First-principles data

Compound  System  Theory  Remark  Result
CH₂C(O)O(a) → CHC(O)O(a) + H(a) on the Ru(10-15) facet  -  harmonic transition-state theory on rev-vdW-DF2  this method missed its lab check on barriers  log10 of the rate constant of the forward reaction in s⁻¹ at 200 °C 7.9; log10 of the rate constant of the forward reaction in s⁻¹ at 300 °C 8.8; log10 of the rate constant of the forward reaction in s⁻¹ at 400 °C 9.5; log10 of the reverse rate constant in s⁻¹ at 300 °C, per site at unit coverages 7.1
reaction Al(CH3)2(Cp)* → Al(CH3)(Cp)* + CH3* on Al/Rh-terminated RhAl(110)  -  harmonic transition-state theory on rev-vdW-DF2  this method missed its lab check on barriers  log10 of the rate constant of the forward reaction in s⁻¹ at 200 °C 11.6; log10 of the rate constant of the forward reaction in s⁻¹ at 300 °C 11.8; log10 of the rate constant of the forward reaction in s⁻¹ at 400 °C 12.0; log10 of the reverse rate constant in s⁻¹ at 300 °C, per site at unit coverages 9.5; log10 of the reaction probability per gas-surface collision at 300 °C 0.0
CH₄(a) → CH₃(a) + H(a) on the Ir(111) facet  -  harmonic transition-state theory on r²SCAN+rVV10//rev-vdW-DF2  the same calculation in rev-vdW-DF2 missed its lab check on barriers  log10 of the rate constant of the forward reaction in s⁻¹ at 200 °C 6.6; log10 of the rate constant of the forward reaction in s⁻¹ at 300 °C 7.3; log10 of the rate constant of the forward reaction in s⁻¹ at 400 °C 7.8; log10 of the reverse rate constant in s⁻¹ at 300 °C, per site at unit coverages 6.5; log10 of the reaction probability per gas-surface collision at 300 °C -3.7
surface step Mo(CH₃)I₃* + H* → MoI₃* + CH₄* on the (110) face of molybdenum  -  harmonic transition-state theory on optB88-vdW//rev-vdW-DF2  the same calculation in rev-vdW-DF2 missed its lab check on barriers; the path may rise further; only an estimate, as no saddle converged  log10 of the forward rate constant in s⁻¹ at 200 °C, per site at unit coverages 3.0; log10 of the forward rate constant in s⁻¹ at 300 °C, per site at unit coverages 4.9; log10 of the forward rate constant in s⁻¹ at 400 °C, per site at unit coverages 6.2
cyclo[C(CH₂CH₃)CH₂CH₂CH₂CH]* → cyclo[C(CH₂CH₃)CH₂CH₂CHCH]* + H* on Rh(111)  -  harmonic transition-state theory on r²SCAN+rVV10//rev-vdW-DF2  the same calculation in rev-vdW-DF2 missed its lab check on barriers; the slab's lower magnetic state isn't used  log10 of the rate constant of the forward reaction in s⁻¹ at 200 °C 11.1; log10 of the rate constant of the forward reaction in s⁻¹ at 300 °C 11.4; log10 of the rate constant of the forward reaction in s⁻¹ at 400 °C 11.7; log10 of the reverse rate constant in s⁻¹ at 300 °C, per site at unit coverages 6.1; log10 of the reaction probability per gas-surface collision at 300 °C 0.0
reaction Al(iPr-amd)Cl* → Al(iPr-amd)* + Cl* on Al/Ni-terminated NiAl(110)  iPr-amd: N,N'-diisopropylacetamidinate  harmonic transition-state theory on rev-vdW-DF2  this method missed its lab check on barriers  log10 of the rate constant of the forward reaction in s⁻¹ at 200 °C 8.7; log10 of the rate constant of the forward reaction in s⁻¹ at 300 °C 9.4; log10 of the rate constant of the forward reaction in s⁻¹ at 400 °C 9.9; log10 of the reverse rate constant in s⁻¹ at 300 °C, per site at unit coverages 12.3
bond-breaking step that turns adsorbed Ti(CH₃)(NH₂)Cl₃ into adsorbed Ti(CH₃)(NH)Cl₃ plus hydrogen adatom on N/Ti-terminated TiN(100)  -  harmonic transition-state theory on optB88-vdW//rev-vdW-DF2  the same calculation in rev-vdW-DF2 missed its lab check on barriers  log10 of the rate constant of the forward reaction in s⁻¹ at 200 °C -0.6; log10 of the rate constant of the forward reaction in s⁻¹ at 300 °C 1.7; log10 of the rate constant of the forward reaction in s⁻¹ at 400 °C 3.4; log10 of the reverse rate constant in s⁻¹ at 300 °C, per site at unit coverages 6.9
CH₃CH(CH₃)OH(a) → CH₃C(CH₃)OH(a) + H(a) on the Cu(111) facet  -  harmonic transition-state theory on RPBE//rev-vdW-DF2  the saddle is mainly another motion than the bond's breaking; the reactant is unbound in this method, so this means little  log10 of the rate constant of the forward reaction in s⁻¹ at 200 °C -0.5; log10 of the rate constant of the forward reaction in s⁻¹ at 300 °C 1.7; log10 of the rate constant of the forward reaction in s⁻¹ at 400 °C 3.4
dissociation of adsorbed O₂ to 2 adsorbed O atoms on the Si termination of IrSi(011) (cell with b < a < c)  -  harmonic transition-state theory on rev-vdW-DF2  this method missed its lab check on barriers; it probably has a faster way to split  log10 of the rate constant of the forward reaction in s⁻¹ at 200 °C 13.0; log10 of the rate constant of the forward reaction in s⁻¹ at 300 °C 13.0; log10 of the rate constant of the forward reaction in s⁻¹ at 400 °C 13.1; log10 of the reverse rate constant in s⁻¹ at 300 °C, per site at unit coverages -6.7; log10 of the reaction probability per gas-surface collision at 300 °C 0.0
surface reaction CH₂CCH₂(a) → CH₂CCH(a) + H(a) on the N termination of ε-TaN(10-11)  -  harmonic transition-state theory on optB88-vdW//rev-vdW-DF2  the same calculation in rev-vdW-DF2 missed its lab check on barriers  log10 of the rate constant of the forward reaction in s⁻¹ at 200 °C 9.5; log10 of the rate constant of the forward reaction in s⁻¹ at 300 °C 10.2; log10 of the rate constant of the forward reaction in s⁻¹ at 400 °C 10.6; log10 of the reverse rate constant in s⁻¹ at 300 °C, per site at unit coverages 2.5; log10 of the reaction probability per gas-surface collision at 300 °C 0.0
surface reaction AlH₃* + CuI* ⟶ AlH₃I* + Cu* on the Al-terminated (001) slab of θ-phase CuAl₂  -  harmonic transition-state theory on rev-vdW-DF2  this method missed its lab check on barriers  log10 of the forward rate constant in s⁻¹ at 200 °C, per site at unit coverages 6.4; log10 of the forward rate constant in s⁻¹ at 300 °C, per site at unit coverages 7.6; log10 of the forward rate constant in s⁻¹ at 400 °C, per site at unit coverages 8.4
cyclo[CH(SiCl₃)CHCHCHCH](ads) → Cp(ads) + SiCl₃(ads) on the mixed Ru/Si-terminated (110) surface of CsCl-structured RuSi  -  harmonic transition-state theory on rev-vdW-DF2  this method missed its lab check on barriers  log10 of the rate constant of the forward reaction in s⁻¹ at 200 °C -4.1; log10 of the rate constant of the forward reaction in s⁻¹ at 300 °C -1.0; log10 of the rate constant of the forward reaction in s⁻¹ at 400 °C 1.3; log10 of the reverse rate constant in s⁻¹ at 300 °C, per site at unit coverages -8.2; log10 of the reaction probability per gas-surface collision at 300 °C -7.9
the reaction AlBrCl2* → AlBrCl* + Cl* on Al/Sc-terminated Al3Sc(111)  -  harmonic transition-state theory on rev-vdW-DF2  this method missed its lab check on barriers  log10 of the rate constant of the forward reaction in s⁻¹ at 200 °C 10.6; log10 of the rate constant of the forward reaction in s⁻¹ at 300 °C 11.0; log10 of the rate constant of the forward reaction in s⁻¹ at 400 °C 11.2; log10 of the reverse rate constant in s⁻¹ at 300 °C, per site at unit coverages 9.8; log10 of the reaction probability per gas-surface collision at 300 °C 0.0
WI₂* → WI* + I* on the Si-terminated tetragonal WSi₂(112) surface  -  harmonic transition-state theory on rev-vdW-DF2  this method missed its lab check on barriers  log10 of the rate constant of the forward reaction in s⁻¹ at 200 °C 9.7; log10 of the rate constant of the forward reaction in s⁻¹ at 300 °C 10.2; log10 of the rate constant of the forward reaction in s⁻¹ at 400 °C 10.5; log10 of the reverse rate constant in s⁻¹ at 300 °C, per site at unit coverages 9.6
SiH₄(ads) → SiH₃(ads) + H(ads) on TiSi₂(111) (C54 phase, Si termination, Ti precoverage 17.6 nm⁻²)  1.36 nm² cell  harmonic transition-state theory on rev-vdW-DF2  this method missed its lab check on clean surfaces' barriers; an adsorbed state may be short-lived; it may split as it lands; the program warned about an electronic state; the saddle is mainly another motion than the bond's breaking  log10 of the rate constant of the forward reaction in s⁻¹ at 200 °C 12.1; log10 of the rate constant of the forward reaction in s⁻¹ at 300 °C 12.1; log10 of the rate constant of the forward reaction in s⁻¹ at 400 °C 12.1
reaction Ni(dmap)* + O* → Ni(CH3N(CH2)CH2CH(CH3)O)* + OH* on Ni(111)  dmap: 1-dimethylamino-2-propoxide  harmonic transition-state theory on optB88-vdW//rev-vdW-DF2  the same calculation in rev-vdW-DF2 missed its lab check on barriers  log10 of the forward rate constant in s⁻¹ at 200 °C, per site at unit coverages -1.9; log10 of the forward rate constant in s⁻¹ at 300 °C, per site at unit coverages 0.7; log10 of the forward rate constant in s⁻¹ at 400 °C, per site at unit coverages 2.6; log10 of the reverse rate constant in s⁻¹ at 300 °C, per site at unit coverages 3.2
dissociation of Mo(NH₂)Br₂* into MoBr₂* and NH₂* on Mo/N-terminated β-Mo₂N(001)  -  harmonic transition-state theory on RPBE//rev-vdW-DF2  -  log10 of the rate constant of the forward reaction in s⁻¹ at 200 °C 9.2; log10 of the rate constant of the forward reaction in s⁻¹ at 300 °C 9.9; log10 of the rate constant of the forward reaction in s⁻¹ at 400 °C 10.4; log10 of the reverse rate constant in s⁻¹ at 300 °C, per site at unit coverages 8.7
the reaction SiCl2CH3* → CH3* + SiCl2* on Si-terminated TaSi2(10-12)  -  harmonic transition-state theory on rev-vdW-DF2  this method missed its lab check on barriers  log10 of the rate constant of the forward reaction in s⁻¹ at 200 °C 4.1; log10 of the rate constant of the forward reaction in s⁻¹ at 300 °C 5.5; log10 of the rate constant of the forward reaction in s⁻¹ at 400 °C 6.5; log10 of the reverse rate constant in s⁻¹ at 300 °C, per site at unit coverages 6.3
the reaction CH3OH* → CH2OH* + H* on Si-terminated CoSi2(111)  -  harmonic transition-state theory on rev-vdW-DF2  this method missed its lab check on barriers  log10 of the rate constant of the forward reaction in s⁻¹ at 200 °C -1.2; log10 of the rate constant of the forward reaction in s⁻¹ at 300 °C 1.0; log10 of the rate constant of the forward reaction in s⁻¹ at 400 °C 2.6; log10 of the reverse rate constant in s⁻¹ at 300 °C, per site at unit coverages 1.9; log10 of the reaction probability per gas-surface collision at 300 °C -10.7
reaction cyclo[CH(SiCl2)CHCHCHCH]* → cyclo[CH(SiCl)CHCHCHCH]* + Cl* on Si-terminated hexagonal MoSi2(10-11)  -  harmonic transition-state theory on optB88-vdW//rev-vdW-DF2  the same calculation in rev-vdW-DF2 missed its lab check on barriers  log10 of the rate constant of the forward reaction in s⁻¹ at 200 °C 11.1; log10 of the rate constant of the forward reaction in s⁻¹ at 300 °C 11.4; log10 of the rate constant of the forward reaction in s⁻¹ at 400 °C 11.6; log10 of the reverse rate constant in s⁻¹ at 300 °C, per site at unit coverages 8.3
reaction Hf(N(CH3)2)2* + H* → Hf(N(CH3)2)* + HN(CH3)2* on Si-terminated HfSi(210) (axes b < c < a)  -  harmonic transition-state theory on rev-vdW-DF2  this method missed its lab check on barriers; a lower minimum lies just before the saddle; no saddle was found on the path  log10 of the forward rate constant in s⁻¹ at 200 °C, per site at unit coverages -1.5; log10 of the forward rate constant in s⁻¹ at 300 °C, per site at unit coverages 1.2; log10 of the forward rate constant in s⁻¹ at 400 °C, per site at unit coverages 3.0
CH₃N(CH₃)CHCHN(CH₃)CH₃(a) → CH₃N(CH₃)CHCN(CH₃)CH₃(a) + H(a) on the Co(0001) facet  -  harmonic transition-state theory on r²SCAN+rVV10//rev-vdW-DF2  the same calculation in rev-vdW-DF2 missed its lab check on barriers  log10 of the rate constant of the forward reaction in s⁻¹ at 200 °C 9.0; log10 of the rate constant of the forward reaction in s⁻¹ at 300 °C 9.7; log10 of the rate constant of the forward reaction in s⁻¹ at 400 °C 10.3; log10 of the reverse rate constant in s⁻¹ at 300 °C, per site at unit coverages 5.9; log10 of the reaction probability per gas-surface collision at 300 °C 0.0
N(CH₃)₃(a) → CH₃N(CH₂)CH₃(a) + H(a) on the Pt(111) facet  -  harmonic transition-state theory on optB88-vdW//rev-vdW-DF2  the same calculation in rev-vdW-DF2 missed its lab check on barriers  log10 of the rate constant of the forward reaction in s⁻¹ at 200 °C 8.1; log10 of the rate constant of the forward reaction in s⁻¹ at 300 °C 9.3; log10 of the rate constant of the forward reaction in s⁻¹ at 400 °C 10.2; log10 of the reverse rate constant in s⁻¹ at 300 °C, per site at unit coverages 8.2; log10 of the reaction probability per gas-surface collision at 300 °C 0.0
the reaction SiHCH3* → SiCH3* + H* on W(110)  -  harmonic transition-state theory on r²SCAN+rVV10//rev-vdW-DF2  the same calculation in rev-vdW-DF2 missed its lab check on barriers  log10 of the rate constant of the forward reaction in s⁻¹ at 200 °C 13.0; log10 of the rate constant of the forward reaction in s⁻¹ at 300 °C 13.1; log10 of the rate constant of the forward reaction in s⁻¹ at 400 °C 13.1; log10 of the reverse rate constant in s⁻¹ at 300 °C, per site at unit coverages 8.6